First-principles data

crystal & symmetry & method & remark & highest optical phonon frequency at Γ [cm-1] \\
\hline
TiAu2Cu & P4/mmm & PET-OMat-S (machine-learned potential) & without LO-TO splitting & 201 \\